First-principles data

r2SCAN+rVV10 predicts that the band of the Si-O stretch of O bonded to Hf and Si (mixed with the Hf-O stretch of O bonded to Hf and Si; one mode per cell) at the reacting site before the step Hf-O-H* + HfCl4 → Hf-O-HfCl3* + HCl (earlier: HfCl4 binds at O-H and loses Cl as HCl, then H2O replaces the grafted group's Cl with OH, releasing HCl (three times)) on α-cristobalite SiO2(101) with a single-silanol density of 4.9 nm⁻² (1.6 nm² cell) (remark: not checked against measurements) has an out-of-plane IR intensity per cell of 490 km/mol.